r2SCAN+rVV10 predicts that a C atom (in C7H12HfNO2; bonded to H, 2 C and Hf; one of 5 alike) of the adsorbed product of the step O-Hf(C5H5)(NMe2)2* + H2O2 → O-Hf(C5H5)(NMe2)(OOH)* + HNMe2 (earlier: HfCp(NMe2)3 binds at O-H and loses NMe2 as HNMe2) on α-cristobalite SiO2(101) slab with single (Q3) silanols at a coverage of 4.9 nm⁻² (coverage 0.61 per nm²) (remark: the product may have lower forms) has a bond length C-H of 1.08 Å, a shortest bond length C-C of 1.41 Å, a longest bond length C-C of 1.42 Å, a bond length C-Hf of 2.52 Å and a height above the adsorbate-free surface's top heavy atom of 2.0 Å.
r2SCAN-D4//ωB97X-D3(BJ) gives the gas-phase dissociative electron attachment e⁻ + PH2I → PHI + H⁻ (remark: not checked against measurements) a thermochemical threshold energy at 0 K of 2.42 eV.
HSE06 on r2SCAN geometries gives an O vacancy (charge +1; the missing O was bonded to 1 Ga and 2 Zn; nearest metals Ga at 1.8 Å, Zn at 1.9 Å, Zn at 2.2 Å, Zn at 3.2 Å and Zn at 3.5 Å) in amorphous InGaZnO4 with a low mass density of 5.53 g cm⁻³ (remark: not checked against measurements; a learned potential made the glass; this form is never the stable one in HSE06) a standard deviation of the whole ESR pattern from In, Ga and H hyperfine splittings of 102.3 mT, a standard deviation of the whole ESR pattern from In, Ga and H hyperfine splittings (without the nucleus that adds most) of 69.6 mT and a participation ratio of the spin (as a share of a cell of about 170 atoms) of 0.041.
r2SCAN+rVV10//rev-vdW-DF2 predicts that CH3OH(a) → CH3(a) + OH(a) on the ruthenium (10-15) surface (remark: the same calculation in rev-vdW-DF2 missed its lab check; a lower path, on which other bonds change too, may exist) has an activation barrier from the adsorbed reactant of 1.24 eV and an energy of the transition state relative to the gas-phase reactant of 0.04 eV.
PBEsol on HSE06 geometries gives the aluminum-aluminum pair (Al_{Si}–Al_{Si}) in silicon (charge -1, spin 1/2, about D3d symmetry, nucleus: Si with 4 Si at 2.35 to 2.36 Å, 3.74 Å from the atom with the most spin, mean of 6 alike) (remark: the isotropic part lacks core polarization) an isotropic ²⁹Si hyperfine coupling a of -14.6 MHz and an axial ²⁹Si hyperfine coupling b (A∥ = a + 2b) of -3.59 MHz.
ωB97M-V//ωB97X-D3(BJ) gives the gas-phase dissociation EtNH2⁺ → NH2CH2CH2 + H⁺ (parent molecule: ethylamine) (remark: not checked against measurements) a dissociation energy at 0 K of 9.03 eV.
DFT (r2SCAN) predicts that W in place of Ti at the (011) twin boundary in C54-phase TiSi2 (3.53 solute atoms per nm², with a the shortest axis and c the longest) (remark: the solute's site lies off the boundary plane) has a shortest W-Si distance of 2.50 Å, a Bader charge of the W solute of 0.12 e and an expansion normal to the boundary, relative to the clean one of -0.03 Å.
DFT (r2SCAN) gives interstitial O in Al3V in I4/mmm (D022 structure) a relaxation volume (256-site supercell) of 7.4 Å³ and a distance from the defect atom to the nearest Al atom of 1.96 Å.